First-principles data

1. RbB₂F₇ (space group C2, No. 5): DFT (r2SCAN) net magnetic moment μ 0.00 μ_B/atom
2. wolframite-type MgMoO₄: DFT (r2SCAN) heat of formation -2.48 eV per atom [experimental value: MgMoO4 (C2/m): formation enthalpy = -335.5 kcal/mol (298 K)]
3. titanium manganese hydride TiMnH (space group P4/nmm, No. 129): DFT (r2SCAN) bulk modulus B0 100 GPa
4. copper cobalt oxide Cu₅Co₁₃O₂₄ (space group Cm, No. 8): r²SCAN+U modulus of elasticity in shear 88 GPa, Young's modulus (Y) 231 GPa
5. nickel chromium oxide Ni₂CrO₅ (space group I4₁/amd, No. 141): r²SCAN+U calculated band gap 0.56 eV
6. gallium germanide GaGe (space group Cmce, No. 64): the learned potential PET-MAD, at its own relaxed structure and not DFT's equilibrium volume predicted by a machine-learned interatomic potential 21.37 Å³ per atom, ML-potential energy of formation for structures optimised with the same potential 0.044 eV per atom, ΔE_MLIP vs. competing phases (all phases MLIP-relaxed) 48 meV per atom
7. bismuth nickel aluminum oxide BiNi₂AlO₆ (space group C2, No. 5): r²SCAN+U+rVV10 heat of formation -1.59 eV per atom
8. titanium vanadium carbide TiV₂C₃ (space group C2/m, No. 12): anisotropic Eliashberg theory in PBEsol superconducting transition temperature from anisotropic Eliashberg theory 6.9 K
9. barium lead tungsten oxide Ba₂PbWO₆ (space group Fm3̄m, No. 225): DFT (r2SCAN) modulus of elasticity in shear 26 GPa, Young's modulus (Y) 73 GPa
10. Sr₃Nb₂CS₄ (space group P2/c, No. 13): DFT (r2SCAN) density 4.29 g/cc, energy above the convex hull of competing phases 72 meV per atom, E_coh 5.56 eV per atom, density of states at the Fermi level 0.16 per eV per atom
11. scandium aluminum oxide ScAlO₃ (space group Cmcm, No. 63): the RPA on formation and cohesion (on r²SCAN's orbitals) RPA energy of formation ΔEf -3.56 eV per atom, cohesive energy in the random-phase approximation 6.46 eV per atom
12. ThB₄C₂ (space group I4/mmm, No. 139), ISPIN = 1: DFT (r2SCAN) heat of formation -0.20 eV per atom
13. BaFe₂GeSe₆ (space group P4/ncc, No. 130): DFT (r2SCAN) calculated band gap 1.13 eV
14. B4 MgSe: diffusion Monte Carlo on cohesion (with LDA's fixed nodes, against r²SCAN+rVV10) ΔE_coh (DMC − DFT) -0.13 eV per atom
15. ordered MoFeGe₀.₅Si₀.₅ (space group Pmc2₁, No. 26): DFT (r2SCAN) largest atom-resolved magnetic moment 2.60 Bohr magnetons, magnetization 0.00 T, abs((N_↑ − N_↓)/(N_↑ + N_↓)) at EF 0.00 %, energy of the lowest non-ferromagnetic order relative to the ferromagnetic state -34 meV per magnetic atom
16. Ge₃As₂Te₆ (space group R3̄m, No. 166): vdW-DF3-opt2 net magnetic moment μ 0.00 μ_B/atom